Calculated properties

We ran r2SCAN on Ag2Be3O4 (R-3m) and found that its volume is 9.9 Å³/atom.
We ran r2SCAN on Tl$_2$WO$_6$ (Aea2) and found that its density is 9.47 g/cm³, its energy above competing phases is 47 meV/atom and its cohesive energy is 4.66 eV/atom.
When TlBiGeTe3 (P-3m1) is calculated with r2SCAN+rVV10, the net moment is 0.00 μB/atom.
We ran HSE06 on RaIn$_2$Te$_4$ (Cccm) (carriers: holes) and found that its hole mass in HSE06, in the lightest direction is 0.31 mₑ, its hole mass in HSE06, in the heaviest direction is 1.45 mₑ, its assured density-of-states mass of the holes in HSE06 is 0.53 mₑ, its complexity factor of the holes in HSE06 is 1.0, its assured complexity factor of the holes in HSE06 is 1.0 and its least vertical distance from the holes' band to the next, near its edge, in HSE06 is 0.13 eV.
We ran r2SCAN on Fe$_6$Ni$_{16}$Si$_7$ G-phase and found that its volume is 11.3 Å³/atom.
We ran HSE06 on WMoO$_6$ (P1) and found that its computed least direct gap is 3.12 eV.
We ran r2SCAN on Nd$_{10}$SiO$_4$(AsO$_4$)$_9$ (I-4) and found that its volume is 12.7 Å³/atom.
When KLa$_8$AlTi$_3$Ta$_8$O$_{40}$ (P-1) is calculated with r2SCAN, the shear modulus is 26 GPa and the Young's modulus is 65 GPa.
When LuPt$_5$Si (P4/mmm) is calculated with r2SCAN, the bulk modulus is 213 GPa.
When TaNbSnC (P6$_3$/mmc) is calculated with r2SCAN, the density is 10.33 g/cm³, the energy above competing phases is 67 meV/atom, the cohesive energy is 6.72 eV/atom and the states at Fermi level is 0.46 per eV per atom.
We ran r2SCAN+rVV10 on CaMg2Te3 (P63/mmc) and found that its net moment is 0.00 μB/atom.
We ran r2SCAN on Ba$_3$Lu$_3$H$_2$O$_6$F (C2) and found that its computed least direct gap is 4.66 eV.
We ran r2SCAN+rVV10 on In9Se8 (P-6m2) and found that its shear modulus is 8 GPa and its Young's modulus is 20 GPa.
When a (101)-oriented ZrTaRu$_2$ surface (P4/mmm) is calculated with r2SCAN, the surface energy is 2.16 J/m2.
When CsIrPtSiAs (Imm2) is calculated with r2SCAN, the density is 8.54 g/cm³, the energy above competing phases is 133 meV/atom, the cohesive energy is 4.75 eV/atom and the states at Fermi level is 0.27 per eV per atom.
When LaCuSi (P6$_3$/mmc) is calculated with r2SCAN, the shear modulus is 48 GPa and the Young's modulus is 122 GPa.